A surface N atom (bonded to 2 Si, and to Hf of the adsorbate; 1.4 Å below the adsorbate-free surface's top heavy atom) beside the adsorbed product of the step N-HfCl(NH2)2* + NH3 → N-Hf(NH2)3* + HCl (earlier: HfCl4 binds at N-H and loses Cl as HCl, then NH3 replaces the grafted group's Cl with NH2, releasing HCl (twice)) on β-Si3N4(0001) with 6.0 NH2 and 6.0 NH per nm² (coverage 0.67 per nm²) was studied in r²SCAN on r²SCAN+rVV10 geometries (remark: the product may have lower forms), where its Bader atomic charge q(N) in the electronic ground state equals -2.17 e and its Bader charge of N with the core hole (hole charge included) equals -1.64 e.
An N atom (bonded to N and O) of intact adsorbed N2O on clean CoSi2(111) with the surface stacking sequence Si/Co/Si (adsorbed at an areal density of 0.91/nm²) was studied in r²SCAN on r²SCAN+rVV10 geometries (remark: at best metastable, as a reacted form is lower), where its Bader atomic charge q(N) in the electronic ground state equals 0.23 e, its Bader charge of N with the core hole (hole charge included) equals -0.24 e and its Bader electron gain ΔN of the adsorbate in response to core ionization (overestimates the transferred charge) equals 0.99.
An N atom (bonded to N, and to Rh of the surface) of intact adsorbed N2 on adsorbate-free Rh(111) (adsorbed at an areal density of 1.01/nm²) was studied in r²SCAN on r²SCAN+rVV10 geometries, where its Bader atomic charge q(N) in the electronic ground state equals -0.54 e, its Bader charge of N with the core hole (hole charge included) equals -0.78 e and its Bader electron gain ΔN of the adsorbate in response to core ionization (overestimates the transferred charge) equals 0.90.
A vacancy on the nitrogen sublattice paired with interstitial hydrogen in c-boron nitride (charge 0, atom: N with 4 B at 1.52 to 1.56 Å, 2.1 Å from the defect) was studied in r2SCAN, where its ground-state q_Bader(N) equals -2.20 e and its Bader charge difference Δq of N (defective minus pristine crystal) equals -0.01 e.
Interstitial hydrogen paired with a native nitrogen interstitial in wurtzite aluminum nitride (#186) (charge state 0) was studied in r2SCAN, where its net atomic charge from Bader analysis for one N atom 0.5 Å from the center of the defect equals -1.27 e, its net atomic charge from Bader analysis for one N atom 1.7 Å from the center of the defect equals -1.58 e, its net atomic charge from Bader analysis for one Al atom 1.9 Å from the center of the defect equals 2.40 e, its net atomic charge from Bader analysis for one Al atom 2.0 Å from the center of the defect equals 2.42 e, its net atomic charge from Bader analysis for one Al atom 2.4 Å from the center of the defect equals 2.39 e and its net atomic charge from Bader analysis for one N atom 2.4 Å from the center of the defect equals -2.38 e.
Cl on O's site next to N on O's site in alpha-Al2O3 (R-3c) (charge 0, atom: N with 4 Al at 1.83 to 1.92 Å, part of the defect) was studied in r2SCAN, where its ground-state q_Bader(N) equals -2.30 e.
A phosphorus-on-nitrogen substitution paired with a phosphorus-on-nitrogen substitution in wurtzite gallium nitride (charge state 0) was studied in r2SCAN, where its net atomic charge from Bader analysis for one N atom 4.9 Å from the center of the defect equals -1.61 e.
An N atom (in C6H18N3Ti; bonded to 2 C and Ti, and to Mo of the surface) of the adsorbed product of the step Ti(NMe2)4 → Ti(NMe2)3* + NMe2* on Mo(110)-(2×1) with 0.5 ML of O in threefold hollow sites (adsorbed at an areal density of 0.89/nm²) was studied in r²SCAN on r²SCAN+rVV10 geometries (remark: the product may have lower forms), where its Bader atomic charge q(N) in the electronic ground state equals -1.24 e, its Bader charge of N with the core hole (hole charge included) equals -1.20 e and its Bader electron gain ΔN of the adsorbate in response to core ionization (overestimates the transferred charge) equals 0.58.
Within r2SCAN, a nitrogen-on-oxygen substitution paired with a tungsten-on-indium substitution in c-indium oxide (charge +2, on the In site with 6 O at 2.13 to 2.23 Å, atom: N with 1 W at 1.80 Å and 3 In at 2.32 to 2.39 Å, part of the defect) is found to have a ground-state q_Bader(N) of -1.34 e.
An N atom (bonded to 2 C, and to Si of the surface) of intact adsorbed pyridine on dried amorphous SiO2, with strained, exposed Si and 1.4 free OH per nm² (coverage 0.69 per nm²) was studied in r²SCAN on r²SCAN+rVV10 geometries (remark: one small patch, and a learned potential made the glass; the surface is metastable, as it has a lower form), where its Bader atomic charge q(N) in the electronic ground state equals -1.50 e, its Bader charge of N with the core hole (hole charge included) equals -1.29 e and its Bader electron gain ΔN of the adsorbate in response to core ionization (overestimates the transferred charge) equals 0.12.
Within r²SCAN on r²SCAN+rVV10 geometries, an N atom (bonded to 2 C and Ti, and to Ru of the surface; one of 3 alike) of intact adsorbed Ti(NMe2)4 on adsorbate-free Ru(0001) (adsorbed at an areal density of 0.99/nm²) is found to have a Bader atomic charge q(N) in the electronic ground state of -1.18 e, a Bader charge of N with the core hole (hole charge included) of -1.18 e, a Bader electron gain ΔN of the adsorbate in response to core ionization (overestimates the transferred charge) of 0.69 and a range of initial-state N 1s core-level shifts among like atoms (max − min) of 0.09 eV.
Within r²SCAN on r²SCAN+rVV10 geometries, an N atom (in C6H18HfN3; bonded to 2 C and Hf, and to In of the surface) of the adsorbed product of the step Hf(NMe2)4 → Hf(NMe2)3* + NMe2* on bare InP(110) (coverage 0.68 per nm²) (remark: the product may have lower forms) is found to have a Bader atomic charge q(N) in the electronic ground state of -1.27 e, a Bader charge of N with the core hole (hole charge included) of -1.21 e and a Bader electron gain ΔN of the adsorbate in response to core ionization (overestimates the transferred charge) of 0.29.
Within r2SCAN, interstitial nitrogen in titanium aluminide (#123) (lowest-energy site, N coordinated by 2 Al and 4 Ti) (remark: run without spin, though r2SCAN would give the crystal moments) is found to have a Bader charge on N of -2.26 e and a N Bader volume of 12.8 Å3.
An N atom (in C4H12NSi; bonded to 2 C and Si) of the adsorbed product of the step Si-H* + SiH2(NEt2)2 → Si-SiH2(NEt2)* + HNEt2 on Si(100)-(2×1) with the dangling bond of every dimer atom saturated by one H (adsorbed at an areal density of 0.85/nm²) was studied in r²SCAN on r²SCAN+rVV10 geometries (remark: the product may have lower forms), where its Bader atomic charge q(N) in the electronic ground state equals -1.59 e, its Bader charge of N with the core hole (hole charge included) equals -1.35 e and its Bader electron gain ΔN of the adsorbate in response to core ionization (overestimates the transferred charge) equals 0.60.
Interstitial hydrogen in disilicon dinitride oxide (#36) (charge -1, atom: N with 3 Si at 1.69 to 1.98 Å, 3.5 Å from the defect) was studied in r2SCAN, where its ground-state q_Bader(N) equals -2.26 e and its Bader charge difference Δq of N (defective minus pristine crystal) equals 0.05 e.
An N atom (bonded to 2 C and Si, and to Hf of the surface) of intact adsorbed SiMe3(NMe2) on amorphous HfO2 bearing 6.7 fluorine atoms per square nanometer (adsorbed at an areal density of 0.84/nm²) was studied in r²SCAN on r²SCAN+rVV10 geometries (remark: one small patch, and a learned potential made the glass; the surface is metastable, as it has a lower form), where its Bader atomic charge q(N) in the electronic ground state equals -1.48 e, its Bader charge of N with the core hole (hole charge included) equals -1.31 e and its Bader electron gain ΔN of the adsorbate in response to core ionization (overestimates the transferred charge) equals 0.14.